Simulation summary

## Ni2CoFe [No. 123]
PBEsol+DMFT results
largest persistent d-electron local moment in the paramagnet: 2.301 μB
maximum short-time (τ = 0) d-shell moment: 2.614 μB